H at an interstitial site in low-density amorphous InGaZnO4, ρ = 5.24 g cm⁻³, average over sites
functional: HSE06 (relaxed in HSE06)
remark: a learned potential made the glass; not checked against measurements
lowest single-hop barrier for proton transfer to another O, charge +1: 0.73 eV

O vacancy with two H inside, in amorphous InGaZnO (cation ratio In:Ga:Zn = 4:2:3), average over sites
functional: hybrid DFT (HSE06)
remark: a learned potential made the glass; not checked against measurements; in r2SCAN it would probably ionise first at some sites
min. hopping barrier (single hop), H moving among metals, charge state 0: 0.66 eV